Computed values

Ga2Al2PAs3 [P-4m2]
functional: rev-vdW-DF2
calculated smallest direct gap: 0.959 eV

NbMoPt6 [P-6m2], +2% uniaxial strain parallel to [0001]
functional: optB88-vdW
volume: 16.0 Å³/atom